Calculated properties

1. HfAu3 (Pmmn), r2SCAN structure, axes a < c < b: DFT (PBEsol) ρ₀λ product along a (constant mean free path approximation) 16.5 ×10⁻¹⁶ Ω m², resistivity–mean free path product for transport along b, constant-λ approximation 9.43 ×10⁻¹⁶ Ω m², ρλ along the c axis at constant λ 22.5 ×10⁻¹⁶ Ω m², ρλ product (constant mean free path, from the direction-averaged conductivity) 14.2 ×10⁻¹⁶ Ω m²
2. the C11b WSi2(110) / 7 atomic planes of Ta-terminated rock-salt TaN(111) / C11b WSi2(110) junction, listed from the bottom up, matched at 3:7:3 surface cells, strained by up to 3.4%, each crystal's close-packed rows turned from the last one's by 19° then 19°: r2SCAN + Landauer transport (remark: this method missed its lab check on sharp joins of pure metals; an idealized interface; sensitive to the cell, as the crystal has few channels; a lower structure may exist) resistance–area product (RA) 15.6 fΩ m², R̄ 67.5 %, G/A (Landauer) 0.04319 ×10¹⁵ S/m²
3. CuO (bulk) (P21/c), etch reaction CuO(s) + 2 HCOOH(g) → Cu(HCOO)2(g) + H2O(g): HSE06-D3(BJ)//r2SCAN+rVV10 (remark: only r2SCAN+rVV10 has a lab check's verdict; r2SCAN+rVV10 distorts this crystal's cell) overall reaction energy per removed atom 0.78 eV
4. m-zirconium dioxide, hydrogen–silicon defect pair (Hᵢ–Si_Zr), charge +1, C1 symmetry, local vibrational mode: the 6th highest of 6, a bend or wag of H across its bond to O: DFT (r2SCAN) (remark: may lie within the host's longitudinal optical band) harmonic isotopic shift on replacing ¹⁶O with ¹⁸O at a site 0.99 Å from the defect's H -4.7 cm-1
5. amorphous-phase Si₂N₂O, reaction Si-O + H2O → Si-OH + H-O of one molecule with one Si-O bond, at the bond with the lowest transition state found: rev-vdW-DF2 on r2SCAN+rVV10 geometries (remark: barely checked against measurements; a learned potential made the glass; probably about 0.2 eV too low, to judge by coupled cluster on molecules; the attacked bond doesn't fully break) reaction barrier measured from the molecule's most stable state beside the bond 0.55 eV
6. non-crystalline In-Zn oxide of metal composition In:Zn = 1:2, O atom (bonded to 1 In and 3 Zn; 1.85 Å from the defect) at interstitial H (charge -1; as a hydroxyl; nearest metals Zn at 2.3 Å, Zn at 2.6 Å, Zn at 2.6 Å, Zn at 2.6 Å and Zn at 2.7 Å): LAK on r2SCAN geometries (remark: such values missed their lab check; a learned potential made the glass; it may ionize in a larger cell; metals trap two of the electrons, and in HSE06 such forms are almost never as stable as charge +1) NQCC C_Q for ¹⁷O -1.34 MHz
7. beta-silicon nitride, vacancy–carbon defect pair (VSi–CSi), charge 0, spin 1, about C1 symmetry, nucleus: Si with 4 N at 1.70 to 1.80 Å, 1.7 Å from the atom with the most spin: PBEsol on HSE06 geometries (remark: the ground state is unsure) Voronoi atomic spin population ρ 0.004 electrons
8. alpha-calcium fluoride, arsenic hopping between interstitial positions, path: the lowest for long-range travel within one plane, charge -1: DFT (r2SCAN) (remark: a rival form or path lies close; it may have changed its form; not checked against measurements) migration energy Em at ΔV/V0 = +1.5% (hydrostatic) 0.108 eV, diffusion barrier for the most favourable orientation under uniaxial [110] loading, strain +1% 0.216 eV
9. amorphous SiO₂ with 4.1 OH per 100 Å² of surface, ZrCl4 adsorbed, 1.45 nm² cell, gas at 10 Pa: transition-state theory on rev-vdW-DF2//r2SCAN+rVV10 (remark: not checked against measurements; one patch of a glass that a learned potential made; the slab has a lower form) log10 of the equilibrium fractional coverage of the molecular (non-dissociated) precursor state at 250 °C, ignoring its reactions -4.3
10. Si(111) with one H on each top Si atom, etch step (*Si)SiH2F + HF(g) → *SiH + SiH2F2(g) (HF breaking the last Si-Si back bond), 1.15 nm² cell: transition-state theory on rev-vdW-DF2//r2SCAN+rVV10 (remark: r2SCAN+rVV10 missed its lab check on barriers) common logarithm of the reaction frequency per free site in s⁻¹ at 25 °C, gas supplied at 1 Torr -14.4, common logarithm of the reaction frequency per free site in s⁻¹ at 250 °C, gas supplied at 1 Torr -7.2, common logarithm of the reaction frequency per free site in s⁻¹ at 600 °C, gas supplied at 1 Torr -3.2, base-10 logarithm of the forward rate constant in s⁻¹ at 25 °C, with the adsorbed state as the initial state -9.0, base-10 logarithm of the forward rate constant in s⁻¹ at 250 °C, with the adsorbed state as the initial state -0.2
11. V_O with added F near the a-Al₂O₃/a-In₃GaZn₂O₈ interface, 1.3 Å into the amorphous Al2O3 from interface 1: HISS (remark: one site in one model; a nearby site is lower; a lower state of another sort isn't counted; a lower structure may be missing; not checked against measurements) binding energy with respect to atomic F (positive = exothermic binding) at EF = EV of amorphous In₃GaZn₂O₈ 3.20 eV, energy gain on capture of a free F atom (positive if bound), Fermi level at the centre of the a-In₃GaZn₂O₈ gap 4.79 eV, energy gain on capture of a free F atom (positive if bound), Fermi level at the a-In₃GaZn₂O₈ conduction band minimum 6.39 eV
12. AlN(101̄0) (clean surface), C atom (bonded to 3 H and Al, and to Al of the surface) of intact adsorbed AlMe2Cl, coverage 1.08 per nm²: r2SCAN+rVV10 (remark: at best metastable, as a reacted form is lower) minimum C–H bond length 1.09 Å, maximum C–H bond length 1.11 Å, C–Al bond length 2.27 Å, bond length between adsorbate C and surface Al 2.09 Å, height above the topmost non-hydrogen atom of the adsorbate-free surface 2.1 Å